Simulation summary

magnesia (MgO), arsenic interstitial defect, 1E20 defects/cc, defect charge +3, free-carrier scattering off
functional: HSE06 (partly with r²SCAN force constants) + T-matrix and Boltzmann transport
remark: the same calculation in r2SCAN missed its lab check on dopants that give free carriers; the defect's scattering is probably a little low
phonon thermal conductivity degradation (T = 300 K): 47 %
defect contribution to the thermal resistivity at 300 K: 16 m K/kW

zinc-blende boron arsenide, zinc substituting for boron, 1E20 defects/cc, defect charge -1, free-carrier scattering off
functional: PBEsol (partly with r²SCAN force constants) + T-matrix and Boltzmann transport
remark: the same calculation in r2SCAN missed its lab check on dopants that give free carriers
phonon thermal conductivity degradation (T = 300 K): 87 %
defect contribution to the thermal resistivity at 300 K: 5.5 m K/kW

zinc-blende Ge₀.₅Si₀.₅ (F4̄3m), rhenium substituting for silicon, ordered model, q = -1, n_def = 1×10²⁰ cm⁻³, without phonon-carrier scattering
functional: PBEsol (partly with r²SCAN force constants) + T-matrix and Boltzmann transport
remark: the same calculation in r2SCAN missed its lab check on dopants that give free carriers; the real, disordered material conducts heat much less well
phonon thermal conductivity degradation (T = 300 K): 67 %
defect contribution to the thermal resistivity at 300 K: 19 m K/kW

gallium(III) arsenide (GaAs), aluminum interstitial defect, 1E20 defects/cc, defect charge +1, free-carrier scattering off
functional: HSE06 (partly with r²SCAN force constants) + T-matrix and Boltzmann transport
remark: the same calculation in r2SCAN missed its lab check on dopants that give free carriers; the defect's scattering is probably a little low
phonon thermal conductivity degradation (T = 300 K): 46 %
defect contribution to the thermal resistivity at 300 K: 19 m K/kW

bixbyite In2O3 (Ia-3), Y on In's site, C2-symmetric In site, neutral, 1e20 defects/cm³
functional: r²SCAN + T-matrix and Boltzmann transport
remark: this method missed its lab check
phonon thermal conductivity degradation (T = 300 K): 1.3 %
defect contribution to the thermal resistivity at 300 K: 0.96 m K/kW

α-aluminum oxide (R3̄c), molybdenum substituting for aluminum, charge state 0, 3 unpaired spins, defect concentration 1e20 cm⁻³, isotropic average
functional: HSE06 (partly with r²SCAN force constants) + T-matrix and Boltzmann transport
remark: the same calculation in r2SCAN missed its lab check; leaves out scattering by the defect's spin or reorientation
phonon thermal conductivity degradation (T = 300 K): 21 %
defect contribution to the thermal resistivity at 300 K: 7.3 m K/kW

C (Fd-3m), Mo on C's site, charge -1, 1 unpaired electron, no free-carrier scattering, 1e20 defects/cm³
functional: HSE06 (partly with r²SCAN force constants) + T-matrix and Boltzmann transport
remark: the same calculation in r2SCAN missed its lab check on dopants that give free carriers; leaves out scattering by the defect's spin or reorientation; rough, as its electronic state depends on the k-points; the force constants are rough
phonon thermal conductivity degradation (T = 300 K): 81 %
defect contribution to the thermal resistivity at 300 K: 1.6 m K/kW

diamond cubic Si (Fd-3m), Au on Si's site, charge +1, no free-carrier scattering, 1e20 defects/cm³
functional: PBEsol (partly with r²SCAN force constants) + T-matrix and Boltzmann transport
remark: the same calculation in r2SCAN missed its lab check on dopants that give free carriers; rough, as its electronic state depends on the k-points; the force constants are rough; sensitive to a small gap between the defect's levels
phonon thermal conductivity degradation (T = 300 K): 80 %
defect contribution to the thermal resistivity at 300 K: 30 m K/kW

c-boron nitride, yttrium substituting for boron, defect conc. 1E20/cm³, charge 0
functional: PBEsol (partly with r²SCAN force constants) + T-matrix and Boltzmann transport
remark: the same calculation in r2SCAN missed its lab check; from a small supercell, whose images affect the defect strongly
phonon thermal conductivity degradation (T = 300 K): 68 %
defect contribution to the thermal resistivity at 300 K: 2.4 m K/kW

4H-silicon carbide (P6₃mc), lanthanum substituting for carbon, 4H phase, La displaced from the C h site on relaxation, -1 charge state, 1×10²⁰ defects per cm³, without scattering by free carriers, isotropic average
functional: HSE06 (partly with r²SCAN force constants) + T-matrix and Boltzmann transport
remark: the same calculation in r2SCAN missed its lab check on dopants that give free carriers; the defect's scattering is probably a little low; from a small supercell, whose images affect the defect strongly
phonon thermal conductivity degradation (T = 300 K): 75 %
defect contribution to the thermal resistivity at 300 K: 6.4 m K/kW

zinc-blende aluminium phosphide, boron substituting for aluminum, defect conc. 1E20/cm³, charge 0
functional: PBEsol (partly with r²SCAN force constants) + T-matrix and Boltzmann transport
remark: the same calculation in r2SCAN missed its lab check
phonon thermal conductivity degradation (T = 300 K): 29 %
defect contribution to the thermal resistivity at 300 K: 5.0 m K/kW

aluminum nitride (AlN), bismuth substituting for aluminum, defect charge +2, conc. 1E20 cm-3, w/o free-carrier scattering, directional avg.
functional: r²SCAN + T-matrix and Boltzmann transport
remark: this method missed its lab check on dopants that give free carriers; the defect's scattering is probably a little low
phonon thermal conductivity degradation (T = 300 K): 69 %
defect contribution to the thermal resistivity at 300 K: 6.6 m K/kW

gallium antimonide (GaSb), aluminum substituting for gallium, defect conc. 1E20/cm³, charge 0
functional: r²SCAN + T-matrix and Boltzmann transport
remark: this method missed its lab check
phonon thermal conductivity degradation (T = 300 K): 10 %
defect contribution to the thermal resistivity at 300 K: 3.2 m K/kW

aluminum arsenide (AlAs), indium substituting for aluminum, defect conc. 1E20/cm³, charge 0
functional: HSE06 (partly with r²SCAN force constants) + T-matrix and Boltzmann transport
remark: the same calculation in r2SCAN missed its lab check
phonon thermal conductivity degradation (T = 300 K): 60 %
defect contribution to the thermal resistivity at 300 K: 15 m K/kW

zinc(II) oxide (ZnO), beryllium substituting for zinc, isotropic average, with 1e20 neutral defects per cm³
functional: r²SCAN + T-matrix and Boltzmann transport
remark: this method missed its lab check
phonon thermal conductivity degradation (T = 300 K): 20 %
defect contribution to the thermal resistivity at 300 K: 5.1 m K/kW

indium(III) phosphide (InP), fluorine interstitial defect, 1E20 defects/cc, defect charge -1, free-carrier scattering off
functional: r²SCAN + T-matrix and Boltzmann transport
remark: this method missed its lab check on dopants that give free carriers; the defect's scattering is probably a little low
phonon thermal conductivity degradation (T = 300 K): 45 %
defect contribution to the thermal resistivity at 300 K: 13 m K/kW

ZnInGaO4 (R3m), Nb on In's site, ordered model, charge +2, no free-carrier scattering, 1e20 defects/cm³, averaged over directions
functional: r²SCAN + T-matrix and Boltzmann transport
remark: this method missed its lab check on dopants that give free carriers; the defect's scattering is probably a little low; the change in the bonds probably reaches beyond the atoms calculated; the real, disordered material conducts heat much less well; probably a little high, from the phonon mesh
phonon thermal conductivity degradation (T = 300 K): 18 %
defect contribution to the thermal resistivity at 300 K: 8.7 m K/kW

β-gallium(III) oxide (C2/m), V_O, 1×10²⁰ cm⁻³ defects of charge +2 on threefold O sites shared by two Ga-centered tetrahedra, ignoring phonon scattering by free carriers, mean over all directions
functional: HSE06 (partly with r²SCAN force constants) + T-matrix and Boltzmann transport
remark: the same calculation in r2SCAN missed its lab check on dopants that give free carriers; the defect's scattering is probably a little low; probably a little high, from the phonon mesh; a lower structure may have been missed; this charge state may not be the stable one
phonon thermal conductivity degradation (T = 300 K): 25 %
defect contribution to the thermal resistivity at 300 K: 20 m K/kW

tetragonal germania, carbon substituting for oxygen, isotropic average, with 1e20 neutral defects per cm³
functional: PBEsol (partly with r²SCAN force constants) + T-matrix and Boltzmann transport
remark: the same calculation in r2SCAN missed its lab check; the change in the bonds probably reaches beyond the atoms calculated
phonon thermal conductivity degradation (T = 300 K): 15 %
defect contribution to the thermal resistivity at 300 K: 3.9 m K/kW

cubic boron phosphide, beryllium substituting for boron, 1E20 defects/cc, defect charge -1, free-carrier scattering off
functional: PBEsol (partly with r²SCAN force constants) + T-matrix and Boltzmann transport
remark: the same calculation in r2SCAN missed its lab check on dopants that give free carriers
phonon thermal conductivity degradation (T = 300 K): 30 %
defect contribution to the thermal resistivity at 300 K: 0.88 m K/kW

diamond-cubic Ge (Fd-3m), H on Ge's site, charge -3, H relaxed off the site, like an interstitial beside a vacancy, no free-carrier scattering, 1e20 defects/cm³
functional: HSE06 (partly with r²SCAN force constants) + T-matrix and Boltzmann transport
remark: the same calculation in r2SCAN missed its lab check on dopants that give free carriers; rough, as its electronic state depends on the k-points; rough, as an atom is too loosely held to be harmonic
phonon thermal conductivity degradation (T = 300 K): 61 %
defect contribution to the thermal resistivity at 300 K: 24 m K/kW